r2SCAN+rVV10 run on C13H24N2O (P2/c) finished: mean C Bader volume = 7.7 Å3, mean H Bader volume = 6.4 Å3, mean O Bader volume = 15.2 Å3, mean N Bader volume = 13.3 Å3
r2SCAN+rVV10 run on La4SnAs2 (I-42d) finished: mean La Bader volume = 25.0 Å3, mean Sn Bader volume = 40.1 Å3, mean As Bader volume = 33.9 Å3
r2SCAN+rVV10 run on K3Pb2CeSe6 (C2/m, monoclinic) finished: mean K Bader volume = 21.7 Å3, mean Pb Bader volume = 25.0 Å3, mean Ce Bader volume = 19.8 Å3, mean Se Bader volume = 38.3 Å3
r²SCAN run on Na3HoSi2O7 (P63/m, hexagonal) finished: mean Na Bader volume = 9.2 Å3, mean Ho Bader volume = 13.3 Å3, mean Si Bader volume = 2.8 Å3, mean O Bader volume = 17.9 Å3
r²SCAN run on PtInGa (P-62m) finished: mean Pt Bader volume = 23.0 Å3, mean In Bader volume = 17.0 Å3, mean Ga Bader volume = 14.1 Å3
r²SCAN run on Sm2Ir3Ge5 (Ibam, orthorhombic) finished: mean Sm Bader volume = 17.9 Å3, mean Ir Bader volume = 22.0 Å3, mean Ge Bader volume = 16.1 Å3
r²SCAN run on Y4Rh4Ge3 (C2/c) finished: mean Y Bader volume = 15.4 Å3, mean Rh Bader volume = 22.7 Å3, mean Ge Bader volume = 19.9 Å3
r²SCAN run on Cu2PdGe (Fmmm) finished: mean Cu Bader volume = 11.6 Å3, mean Pd Bader volume = 15.8 Å3, mean Ge Bader volume = 14.2 Å3
r²SCAN run on Ba12SrAu7 (R-3) finished: mean Ba Bader volume = 48.7 Å3, mean Sr Bader volume = 22.0 Å3, mean Au Bader volume = 49.5 Å3
r²SCAN run on SrScPt2Ga (I-4m2) finished: mean Sr Bader volume = 18.4 Å3, mean Sc Bader volume = 11.3 Å3, mean Pt Bader volume = 29.4 Å3, mean Ga Bader volume = 17.7 Å3
r2SCAN+rVV10 run on Sr2IBrF2 (P4mm, tetragonal) finished: mean Sr Bader volume = 17.6 Å3, mean I Bader volume = 44.7 Å3, mean Br Bader volume = 35.6 Å3, mean F Bader volume = 13.8 Å3
r²SCAN run on BiZnF5 (C2/c) finished: mean Bi Bader volume = 17.1 Å3, mean Zn Bader volume = 8.7 Å3, mean F Bader volume = 16.1 Å3
r²SCAN run on MgAu6Ge (I4/mmm, tetragonal) finished: mean Mg Bader volume = 5.7 Å3, mean Au Bader volume = 20.3 Å3, mean Ge Bader volume = 15.3 Å3
r2SCAN+rVV10 run on Nb2PdTe6 (C2/m) finished: mean Pd Bader volume = 20.7 Å3, mean Nb Bader volume = 15.1 Å3, mean Te Bader volume = 32.5 Å3
r2SCAN+U run on CoCr3(PO4)4 (Pm, monoclinic) finished: mean Co Bader volume = 7.9 Å3, mean Cr Bader volume = 7.9 Å3, mean P Bader volume = 2.7 Å3, mean O Bader volume = 13.5 Å3
r2SCAN+rVV10 run on SrCaBi4 (Pm) finished: mean Sr Bader volume = 20.4 Å3, mean Ca Bader volume = 15.5 Å3, mean Bi Bader volume = 39.0 Å3